| Formula | Space group | Case | Method | Remark | Result |
|---|---|---|---|---|---|
| Fe6PtPd | P4/mmm, no. 123 | - | PBEsol | - | DOS within ~0.4 eV of EF 1.142 states/eV per atom; spin polarisation in the vicinity of the Fermi level -39.71 %; largest local spin magnetic moment μ_spin 2.657 μB |
| Ca2Cu3O5 | Immm, no. 71 | - | RPBE | doubtful | DOS within ~0.4 eV of EF 0.464 states/eV per atom |
| Pt2In3Ga | P-4m2, no. 115 | - | AM05 | - | DOS within ~0.4 eV of EF 0.402 states/eV per atom |
| Li2Fe2CS | P4mm, no. 99 | As substituting for C, 1-in-4 replacement | PBE | doubtful | DOS within ~0.4 eV of EF 0.429 states/eV per atom |
| LuSc3Os8 | P3m1 | - | PBE | - | DOS within ~0.4 eV of EF 0.920 states/eV per atom; E_mix (ref. LuOs2 and ScOs2, both P63/mmc) 1.347 meV per atom |
| HfTaNbC3 | Imm2, no. 44 | neutral Nb-on-Hf antisite, 30-atom host supercell | rev-vdW-DF2 | - | DOS within ~0.4 eV of EF 0.301 states/eV per atom |
| CSi7 | Amm2, no. 38 | P substituting for C, 1-in-4 replacement | GFN1-xTB (tight binding) | - | DOS within ~0.4 eV of EF 0.145 states/eV per atom |
| SnGe7 | Pmm2, no. 25 | As substituting for Sn, 1-in-4 replacement | GFN1-xTB (tight binding) | - | DOS within ~0.4 eV of EF 0.150 states/eV per atom |